Simulation summary

According to r2SCAN, the (21-31) twin boundary in hcp Zr (remark: this method missed its lab check; may depend on the cell's size) has a grain boundary formation energy of 0.616 J/m^2 and an interfacial excess volume per unit area of 0.04 Å.
According to PBEsol, the Σ5 (110)/(7-10)[001] asymmetric tilt grain boundary in bcc Fe (remark: the same calculation in r2SCAN missed its lab check; the boundary has opposed moments) has a σGB (grain boundary energy) of 2.032 J/m^2.